First-principles data

tetragonal Zr$_{2}$AuAg (space group I4/mmm, No. 139)
functional: EAM (force field)
shear modulus (Hill average): 26.11 GPa
Young's modulus (Hill average): 73.22 GPa
elastic constant C11: 143.4 GPa
elastic constant C12: 122.6 GPa
elastic constant C13: 115.2 GPa
elastic constant C33: 133.5 GPa

kingstonite (Rh$_{3}$S$_{4}$), neutral point defect Va$_\text{S}$ (site 1 of 4), 42-atom supercell, S-rich conditions
functional: PBEsol
formation energy: 2.60 eV

MoPd2Ge3 (space group Pmc21)
functional: HSE12s
density of states within about 0.4 eV of the Fermi level: 0.247 states/eV per atom

TaSe2 (space group P-6m2), Pd substituting for Ta (site 1 of 3), 1 in 16
functional: optB86b-vdW
remark: doubtful: it includes the strain energy of another functional's geometry
substitution energy: 1.70 eV

kotulskite (PdTe) (space group P6$_{3}$/mmc, No. 194), neutral point defect Pd$_\text{i}$, 32-atom supercell, Te-rich conditions
functional: HSE06
remark: doubtful: it includes the strain energy of another functional's geometry
formation energy: 1.14 eV

rhombohedral Co$_{3}$Te$_{4}$ (space group R-3m, No. 166), neutral point defect Co$_\text{i}$, 28-atom supercell, Co-rich conditions
functional: SOGGA
remark: doubtful: it includes the strain energy of another functional's geometry
formation energy: 0.15 eV

triclinic Hg$_{2}$Zn$_{5}$Se$_{2}$Te$_{5}$ (space group P1, No. 1), point defect Ga$_\text{Hg}$ (next to 4 Te), 1 out of 4
functional: PBEsol
substitution energy: 0.32 eV

orthorhombic BaPd$_{5}$Au$_{7}$ (space group Imm2, No. 44), point defect Pt$_\text{Pd}$ (next to 7 Au and 3 Pd), 20% Pt-doped
functional: r2SCAN
density of states within about 0.4 eV of the Fermi level: 0.472 states/eV per atom

tetragonal Fe$_{13}$Co$_{2}$Pt (space group P4/mmm, No. 123)
functional: HSE06
net spin moment of the cell: 40.78 μB
largest spin moment on one atom: 3.077 μB

monoclinic BaCaSr$_{2}$Zn$_{2}$Bi$_{4}$ (space group Cm, No. 8)
functional: evGW0@r²SCAN
calculated band gap: 0.24 eV

LaO (space group I-43m), (110) surface, 10.5 Å film
functional: r²SCAN+D3(BJ)-ATM
surface energy: 0.83 J/m2

tetragonal ScHfZr$_{2}$ (space group P4/mmm, No. 123), neutral point defect Sc$_\text{Hf}$, 32-atom supercell, referenced to the pure elements
functional: r2SCAN
formation energy: -0.18 eV